Computed values

With DFT-r2SCAN, we obtain for grain-boundary diffusion of Co along the (10$\bar{1}$2)[1$\bar{2}$10] symmetric tilt boundary of hcp Ru (remark: this method missed its lab check) a segregation energy referenced to the solute's lowest-energy site in bulk Ru (negative values favor segregation) of -0.55 eV. With DFT-r2SCAN, we obtain for Cu diffusion along the coincidence interface of Ru(0001) with β-Si3N4(0001) (25:3 lattice match, 30° rotation, strains of 2.6% and 2.6% in Si$_{3}$N$_{4}$) (remark: this method missed its lab check; an idealized interface) a segregation energy referenced to the solute's lowest-energy site in bulk Ru (negative values favor segregation) of -0.97 eV. Calculations on Mn diffusion along the coincidence interface of Ru(0001) with Ti-terminated TiN(111) (matched at 16:13 surface cells, rotated by 13.9°, TiN strained by 0.3% and 0.3%) with DFT-PBEsol (remark: the same calculation in r2SCAN missed its lab check; an idealized interface) yield a segregation energy referenced to the solute's lowest-energy site in bulk Ru (negative values favor segregation) of -0.09 eV.